Computed values

With r2SCAN+rVV10, we obtain for RbMgI3 (Pnma) a nearest-neighbour bond length d(Mg–I) of 2.82 Å and a nearest-neighbour bond length d(Rb–I) of 3.66 Å.

Calculations on K2NiF4-type K2FeF4 with r2SCAN+U yield a nearest-neighbour bond length d(Fe–F) of 2.01 Å and a nearest-neighbour bond length d(K–F) of 2.59 Å.

With r2SCAN+rVV10, we obtain for yttrium chloride (C2/m, no. 12) a nearest-neighbour bond length d(Y–Cl) of 2.64 Å.

Calculations on Ag2HgSnSe2S2 (C2, no. 5) with r2SCAN+rVV10 yield a nearest-neighbour bond length d(Sn–S) of 2.42 Å, a nearest-neighbour bond length d(Ag–S) of 2.48 Å, a nearest-neighbour bond length d(Sn–Se) of 2.56 Å and a nearest-neighbour bond length d(Hg–S) of 2.63 Å.

With DFT (r2SCAN), we obtain for Cd3BeS4 (I-42m, no. 121) a nearest-neighbour bond length d(Be–S) of 2.14 Å and a nearest-neighbour bond length d(Cd–S) of 2.53 Å.

With DFT (r2SCAN), we obtain for Ca4P2O (I4/mmm) a nearest-neighbour bond length d(Ca–O) of 2.24 Å and a nearest-neighbour bond length d(Ca–P) of 2.87 Å.

With DFT (r2SCAN), we obtain for BaGa(BO3)F2 (P63/m, no. 176) a nearest-neighbour bond length d(B–O) of 1.37 Å, a nearest-neighbour bond length d(Ga–O) of 1.86 Å, a nearest-neighbour bond length d(Ga–F) of 1.96 Å and a nearest-neighbour bond length d(Ba–F) of 2.86 Å.

Calculations on chromium(III) selenide (P-31c, no. 163) with DFT (r2SCAN) yield a nearest-neighbour bond length d(Cr–Se) of 2.52 Å.

With r2SCAN+U, we obtain for Ca3CoMnO6 (C2/c, no. 15) a nearest-neighbour bond length d(Mn–O) of 1.90 Å, a nearest-neighbour bond length d(Co–O) of 2.11 Å and a nearest-neighbour bond length d(Ca–O) of 2.34 Å.

Calculations on copper aluminum ditelluride (Pm, no. 6) with r2SCAN+rVV10 yield a nearest-neighbour bond length d(Cu–Te) of 2.63 Å and a nearest-neighbour bond length d(Al–Te) of 2.64 Å.

With r2SCAN+U, we obtain for CaMgNiF6 (P-31c) a nearest-neighbour bond length d(Mg–F) of 1.98 Å, a nearest-neighbour bond length d(Ni–F) of 2.01 Å and a nearest-neighbour bond length d(Ca–F) of 2.28 Å.

Calculations on NaBa3TaS6 (R-3c, no. 167) with r2SCAN+rVV10 yield a nearest-neighbour bond length d(Ta–S) of 2.47 Å, a nearest-neighbour bond length d(Na–S) of 2.88 Å and a nearest-neighbour bond length d(Ba–S) of 3.16 Å.

With DFT (r2SCAN), we obtain for tetragonal bismuth titanate a nearest-neighbour bond length d(Ti–O) of 1.78 Å and a nearest-neighbour bond length d(Bi–O) of 2.29 Å.

With DFT (r2SCAN), we obtain for Sr2Ru3O10 (P-1, no. 2) a nearest-neighbour bond length d(Ru–O) of 1.78 Å and a nearest-neighbour bond length d(Sr–O) of 2.49 Å.

With DFT (r2SCAN), we obtain for NaEuAsS4 (Ama2, no. 40) a nearest-neighbour bond length d(As–S) of 2.19 Å, a nearest-neighbour bond length d(Na–S) of 2.71 Å and a nearest-neighbour bond length d(Eu–S) of 2.91 Å.

Calculations on Ba3CaGe2O6 (P-3m1, no. 164) with DFT (r2SCAN) yield a nearest-neighbour bond length d(Ge–O) of 1.85 Å, a nearest-neighbour bond length d(Ca–O) of 2.29 Å and a nearest-neighbour bond length d(Ba–O) of 2.80 Å.

Calculations on ZnNiPtO4 (Imma, no. 74) with r2SCAN+U yield a nearest-neighbour bond length d(Zn–O) of 1.94 Å, a nearest-neighbour bond length d(Pt–O) of 2.02 Å and a nearest-neighbour bond length d(Ni–O) of 2.04 Å.

With r2SCAN+rVV10, we obtain for gallium germanium telluride (R-3m, no. 166) a nearest-neighbour bond length d(Ga–Ge) of 2.43 Å and a nearest-neighbour bond length d(Ga–Te) of 2.66 Å.

Calculations on Cu3NbO4 (I-42m) with DFT (r2SCAN) yield a nearest-neighbour bond length d(Nb–O) of 1.89 Å and a nearest-neighbour bond length d(Cu–O) of 2.04 Å.

Calculations on Ba2WF8 (C2/m, no. 12) with r2SCAN+U yield a nearest-neighbour bond length d(W–F) of 1.94 Å and a nearest-neighbour bond length d(Ba–F) of 2.57 Å.

Calculations on zirconium pyrophosphate (Pnnm, no. 58) with DFT (r2SCAN) yield a nearest-neighbour bond length d(P–O) of 1.51 Å and a nearest-neighbour bond length d(Zr–O) of 2.07 Å.

Calculations on AgMnF4 (P21/c, no. 14) with r2SCAN+U yield a nearest-neighbour bond length d(Mn–F) of 1.84 Å and a nearest-neighbour bond length d(Ag–F) of 2.32 Å.

Calculations on niobium(III) oxide (R-3, no. 148) with DFT (r2SCAN) yield a nearest-neighbour bond length d(Nb–O) of 1.91 Å.

Calculations on Au3TaTe4 (P-43m, no. 215) with r2SCAN+rVV10 yield a nearest-neighbour bond length d(Au–Te) of 2.70 Å and a nearest-neighbour bond length d(Ta–Te) of 2.72 Å.